Calculated properties

Au(111) with 3.4 Cl per nm² on its terrace, etch step *AuCl2 + *Cl → AuCl3(g) (the Au is an adatom, and takes Cl from the terrace), 1.16 nm² cell; r2SCAN+rVV10 (remark: the saddle may be that of another motion); ΔE_ZPE for the forward barrier, taken from the beginning of the path: 0.00 eV